{"formula": "CO elimination from gaseous Ir(CO)(PF3)⁺ yielding Ir(PF3)⁺", "xc": "ωB97M-V//ωB97X-D3(BJ)", "remark": "not checked against measurements; includes a large, rough spin-orbit shift", "0 K dissociation energy [eV]": 1.93}
{"formula": "gas-phase reaction BH2OH → BHOH + H", "xc": "RPBE//PBE0-D3(BJ)", "remark": "not checked against measurements", "ΔrH(298 K) [kJ mol⁻¹]": 406.0}
{"formula": "beta-gallium oxide", "sg": "C2/m", "case": "defect pair of a vacant O site and a C dopant on an O site, charge 0, on the Ga site with 4 O at 1.84 to 1.87 Å, the O site with 3 Ga at 1.84 to 1.94 Å and the O site with 4 Ga at 1.87 to 2.07 Å, atom: O with 4 Ga at 1.82 to 2.23 Å, 2.7 Å from the defect", "xc": "HSE06 ΔSCF on r²SCAN geometries", "remark": "such values missed their lab check", "O 1s binding energy shift with respect to the corresponding site in the pristine bulk [eV]": -0.86, "O 1s XPS chemical shift vs. the mean of all oxygen sites in the defect-free crystal [eV]": -0.76}
{"formula": "adsorbed GaCl3 on hydroxylated alpha-Al2O3(0001), 15.3 bridging OH/nm²", "case": "associative (non-dissociative) adsorption at 0.73 nm⁻²", "xc": "rev-vdW-DF2//r²SCAN+rVV10", "remark": "not checked against measurements; counts from the monomer, though the vapour can be largely dimers", "Ead (negative values indicate attraction to the surface) [eV]": -1.89}
{"formula": "SiCl2F on Si-terminated MnP-type RhSi(011), axes b < a < c", "xc": "rev-vdW-DF2", "remark": "some starts fell apart, so it may be short-lived", "closest Si(ads)–Rh(surf) contact [Å]": 2.32, "F–Si bond length in the adsorbate [Å]": 1.62, "Si–Cl bond length in the adsorbate [Å]": 2.10}
{"formula": "β-Si3N4(0001) with 6.0 NH2 and 6.0 NH per nm²", "case": "Si atom (bonded to 2 H, and to N of the surface) of intact adsorbed SiH2, coverage 0.67 per nm²", "xc": "HSE06 ΔSCF on r²SCAN+rVV10 geometries", "remark": "its lab check passed, but had no case like this", "Si 2p3/2 binding energy (referenced to the vacuum level of the adsorbate-free surface, calibrated to one measured line) [eV]": 103.26, "Si 2p3/2 binding energy shift relative to the substrate peak [eV]": -1.42}
{"formula": "amorphous Ta54Al36C10", "case": "melt-quenched", "xc": "r²SCAN on PBEsol geometries", "remark": "a learned potential made the glass", "N(EF) [states/(eV atom)]": 0.49}
{"formula": "gas-phase reaction GaCl2(OSiMe3) → GaCl2 + OSiMe3", "xc": "PBE0-D3(BJ)", "remark": "not checked against measurements", "DH_298 (bond dissociation enthalpy) [kJ mol⁻¹]": 412.8, "reaction entropy at 298 K and 1 bar [J/(mol K)]": 186}
{"formula": "silicon dangling bond with two N neighbors and one O neighbor, near the interface between Si(001) and Si4O5N2", "case": "4.1 Å into the amorphous Si4O5N2 from interface 1, total charge 0, reaction: Si-H + H2O → Si-OH + H2", "xc": "r2SCAN", "remark": "one path at one site in one model; an end point may not be fully relaxed; more than one step, with one saddle converged; only H's modes are counted, with one too many at the saddle; not checked against measurements", "ZPE(TS) − ZPE(initial state), H isotope [eV]": -0.002, "ZPE correction to Ea,fwd with D in place of H [eV]": -0.001, "zero-point correction to the reverse barrier with hydrogen [eV]": 0.203, "zero-point vibrational energy correction to the reverse activation barrier, deuterium isotope [eV]": 0.144, "ΔZPE of reaction for H [eV]": -0.205, "ZPE correction to the reaction energy (D) [eV]": -0.145}
{"formula": "bare C54-TiSi2(001)", "case": "N atom (bonded to 2 C and Hf, and to Ti of the surface; one of 2 alike) of intact adsorbed Hf(NMe2)4, coverage 0.64 per nm²", "xc": "PBEsol ΔSCF on r²SCAN+rVV10 geometries", "remark": "not checked against measurements; the thin slab distorts; the surface is metastable, as it has a lower form", "N 1s core-level shift (CLS) referenced to N with 2 C and one Hf as neighbors in the free Hf(NMe2)4 molecule, with the adsorbate-free substrate's work function added [eV]": -0.81}
{"formula": "an O vacancy in amorphous In-Ga-Zn oxide (In:Ga:Zn = 1:1:2)", "case": "162-atom sample no. 7", "xc": "DD-PBE0", "remark": "a learned potential made the glass; not checked against measurements", "(+2/0) charge transition level below the conduction band minimum, between the most stable site of each charge state [eV]": 0.31}
{"formula": "amorphous mixed oxide of indium, gallium and zinc in the atomic proportions 4:1:1", "case": "O atom (bonded to 4 In; 3.11 Å from the defect) at interstitial H (charge +1; as a hydroxyl; nearest metals In at 2.4 Å, In at 2.6 Å, In at 2.7 Å, Zn at 2.7 Å and In at 3.1 Å)", "xc": "LAK on r²SCAN geometries", "remark": "such values missed their lab check; a learned potential made the glass; the sign means little, as η is near 1", "C_Q(¹⁷O) [MHz]": -2.49}
{"formula": "OAc⁻ formation from gaseous Ga(OAc)2 by electron-induced ion-pair dissociation, leaving Ga(OAc)⁺", "xc": "B2GP-PLYP-D3(BJ)//ωB97X-D3(BJ)", "remark": "not checked against measurements", "reaction threshold energy from thermochemistry at 0 K [eV]": 8.07}
{"formula": "hydroxylated anatase TiO2(001) surface bearing 4.7 terminal OH/nm², after 1.6 OH/nm² were substituted by F", "case": "simulation cell with a 1.28 nm² cross-section parallel to the surface", "xc": "r²SCAN+rVV10", "remark": "a rebuilt layer, which a real surface needn't reach", "avg. Bader partial charge prior to modification, surface Ti binding 1 added F [e]": 2.31, "average Bader charge on surface Ti atoms with 1 added F, after surface modification [e]": 2.35, "mean interatomic distance, prior to modification, along the Ti–O back bonds that stay intact, for surface Ti binding 1 added F [Å]": 1.954, "mean bond distance from surface Ti carrying 1 added F to its back-bonded O neighbours, intact bonds, after modification [Å]": 1.935}
{"formula": "a-InGaZnO4", "case": "In atom (bonded to 5 O at 2.01 to 2.18 Å), quenched sample no. 1, free of defects", "xc": "HSE06 on r²SCAN geometries", "remark": "such values missed their lab check, which had only other elements; a learned potential made the glass", "¹¹⁵In quadrupole coupling C_Q (eQV_zz/h) [MHz]": -201}
{"formula": "solid Mo(C4H6)3 (C4H6 has SMILES C=CC=C)", "case": "molecular crystal in P63/m with Z = 2 in the primitive cell, ordered approximant of a disordered structure", "xc": "rev-vdW-DF2", "remark": "this method missed its lab check on differences between like compounds", "ZPE(gas) − ZPE(crystal) [kJ mol⁻¹]": -1.9}
{"formula": "H2Se adsorbed on the bare (0001) facet of Ru", "case": "associative (non-dissociative) adsorption at 0.99 nm⁻²", "xc": "RPBE", "remark": "the same calculation in r2SCAN+rVV10 missed its lab check; at best metastable, as a reacted form is lower in r2SCAN+rVV10", "Ead (negative values indicate attraction to the surface) [eV]": -0.54}
{"formula": "Si0.5Ge0.5(100)(2×1)-H with all dimer atoms singly H-terminated", "case": "reaction Si-H* + Hf(NEtMe)4 → Si-Hf(NEtMe)3* + HNEtMe (ligand exchange on a hydrogen-ended surface), cell cross-section 1.22 nm² parallel to the surface", "xc": "r²SCAN+rVV10", "remark": "one random arrangement of the alloy", "R(H-N) in the transition-state geometry, new bond [Å]": 1.34, "R(Hf-Si) in the transition-state geometry, new bond [Å]": 4.47, "R(Si-H) in the transition-state geometry, bond broken [Å]": 1.81, "R(Hf-N) in the transition-state geometry, bond broken [Å]": 2.18, "lower bound on the size of the imaginary frequency along the reaction coordinate at the TS [cm-1]": 948}
{"formula": "zinc-blende indium phosphide", "case": "B dopant on a P site", "xc": "r²SCAN+rVV10 with HSE06 band edges", "ZPL of the conduction-band-to-defect transition (initial charge state -1) [eV]": 0.75, "Franck–Condon shift for electron capture at charge -1 [eV]": 0.16, "⟨ħω⟩ (e⁻ capture, initial q = -1) [meV]": 34, "lower limit of the Huang-Rhys parameter for electron capture at q = -1": 4.8, "classical CC-diagram barrier to nonradiative electron trapping by a defect of charge -1 [eV]": 0.52, "PL band width W(300 K) for electron capture by the -1 state [eV]": 0.23}
{"formula": "a-SiCN:H with 39 at.% H (modeled as Si36N22C28H54)", "case": "one Cl2 molecule, guest in the most stable position of one cell, its centre 1.72 Å from the nearest atom of the empty glass, nearest guest–host pair Cl–N at 2.32 Å", "xc": "r²SCAN+rVV10", "remark": "not checked against measurements; the glass is a bond-switching model; for the intact gas, which may also react with the glass", "binding energy of the dissolved species in the host (free gas as zero, negative if bound) [eV]": -0.47, "ΔZPE of dissolution [eV]": 0.03}
{"formula": "aqueous oxidation of the Ge-Si bond of Ge(SiH3)(OH)2-SiH3 (a cluster model of SiGe) by peracetic acid with HF", "case": "multi-step oxidation pathway, 3 extra explicit waters, 1 mol L⁻¹ pre-associated etchant", "xc": "LC-ωPBE-D3(BJ)/SMD//B3LYP-D4", "remark": "this method missed its lab check; ωB97M-V's barriers for Ge and SiGe are far above those from measured etch rates", "Gibbs energy of activation at 25 °C taken as the largest increase from the reactants or any preceding minimum [kJ mol⁻¹]": 87.2, "log10(k_Eyring/s⁻¹) per bond at 25 °C with 1 mol/L pre-associated etchant": -2.5}
{"formula": "amorphous SiO2 with 4.1 OH per 100 Å² of surface", "case": "reaction O-H* + Mo(NMe2)4 → O-Mo(NMe2)3* + HNMe2 (Mo(NMe2)4 = tetrakis(dimethylamido)molybdenum) at a full inhibitor layer of (dimethylamino)trimethylsilane (bound by SiMe3(NMe2) + H* → SiC3H9* + C2H7N; 2.8 per nm²), less one molecule per cell,, cell footprint 1.45 nm²", "xc": "rev-vdW-DF2//r²SCAN+rVV10", "remark": "not checked against measurements; from a constrained structure, not a true saddle; its electronic state is in doubt; one patch of a glass that a learned potential made; the slab has a lower form", "transition-state level, with the zero of energy at the separated reactants [eV]": 0.48, "Ea from the adsorbed state [eV]": 1.03}
{"formula": "an adlayer of acac on Rh(111)", "case": "1.57 nm² cell, acac: acetylacetonate", "xc": "RPBE//rev-vdW-DF2", "remark": "not checked against measurements; lies above a mixture of thinner and denser layers in rev-vdW-DF2", "coverage-dependent average formation energy per adsorbate, θ = 3.8 nm⁻², relative to CH4, H2O and H2 in the gas phase [eV]": 7.65}
{"formula": "reaction IrHCl⁺(g) → IrH⁺(g) + Cl(g)", "xc": "ωB97M-V//ωB97X-D3(BJ)", "remark": "not checked against measurements", "0 K dissociation energy [eV]": 3.15}
{"formula": "gas-phase dissociative ionization e⁻ + Rh(Me-amd)(cod) → Rh(cod) + Me-amd⁺ (rearranged) + 2 e⁻", "case": "Me-amd: N,N'-dimethylacetamidinato, cod: 1,5-cyclooctadiene", "xc": "B2GP-PLYP-D3(BJ)//ωB97X-D3(BJ)", "remark": "not checked against measurements", "reaction threshold energy from thermochemistry at 0 K [eV]": 12.23}
{"formula": "vapor-phase elimination of atomic O from CrO2Br to give CrOBr", "xc": "r²SCAN-D4//ωB97X-D3(BJ)", "remark": "not checked against measurements; the double hybrid and the other functionals disagree", "bond dissociation energy at 0 K [eV]": 5.13}
{"formula": "the transition state in the aqueous cleavage of the Ge-Ge bond of Ge(GeH3)(SiH3)(OH)-GeH3 (a cluster model of SiGe) by HF", "case": "3 further explicit waters, etchant at 1 mol/L, direct path with no adduct; at this point: Ge-F forms, Ge-Ge breaks and 2 H transfers", "xc": "B3LYP-D4/C-PCM", "interatomic distance r(Ge-Ge) for the bond to the departing group [Å]": 3.795, "magnitude of the imaginary vibrational frequency [cm-1]": 605, "internuclear distance of the nascent Ge–F bond [Å]": 1.836, "∠(incoming group···central atom–leaving group) [deg]": 176}
{"formula": "gaseous Ru(chd)⁻", "case": "doublet, anion of: (1,3-cyclohexadiene)ruthenium", "xc": "ωB97X-D3(BJ)", "central atom–ligand distance d(Ru–C) [Å]": 2.060}
{"formula": "dissociation of adsorbed SiI2N(CH3)2 into adsorbed N(CH3)2 and SiI2 on the Si-terminated Mo3Si(110) surface", "xc": "optB88-vdW//rev-vdW-DF2", "remark": "not checked against measurements", "reaction energy at infinite separation of the adsorbed species [eV]": 0.23}
{"formula": "a-In2O3", "case": "O atom (neighbours In at 2.13 Å (which has 5 O), In at 2.15 Å (6 O), In at 2.51 Å (6 O), In at 2.54 Å (6 O); 1.97 Å from the defect) at an O vacancy (charge +2; the missing O was bonded to 4 In; nearest metals In at 2.0 Å, In at 2.4 Å, In at 2.5 Å, In at 2.7 Å and In at 3.2 Å), broadening of 1 eV, energy axis shifted so the ZnO peak matches experiment", "xc": "r²SCAN with half a core hole", "remark": "such values missed their lab check; a learned potential made the glass; includes a lasting rearrangement of the glass", "oxygen K-edge XAS onset (0.25 Mb cross-section threshold) [eV]": 531.11, "centroid energy of the O K-edge absorption spectrum between 528 and 548 eV [eV]": 537.69, "location of the 1st of 2 maxima in the O K-edge absorption cross-section [eV]": 533.1, "energy of the 2nd of 2 peaks in the O K-edge XANES [eV]": 536.5}
{"formula": "amorphous InGaO_x (In/Ga = 2/1)", "case": "In atom (bonded to 5 O; to 6 O without the defect; 3.30 Å from the defect) at interstitial H (charge +1; as a hydroxyl; nearest metals Ga at 2.3 Å, Ga at 2.5 Å, In at 2.7 Å, In at 3.1 Å and In at 3.3 Å)", "xc": "LAK on r²SCAN geometries", "remark": "such values missed their lab check, which had only other elements; a learned potential made the glass; includes a lasting rearrangement of the glass", "¹¹⁵In quadrupole coupling C_Q (eQV_zz/h) [MHz]": 227}
{"formula": "monoclinic zirconia", "case": "F interstitial, M_tot = 2 μ_B at q = +1, M_tot = 1 μ_B at q = 0, metastable state at q = +1", "xc": "HISS", "remark": "the same atoms are lower as another defect; such values missed their lab check", "PL band width W(0 K) for electron capture by the +1 state [eV]": 0.60}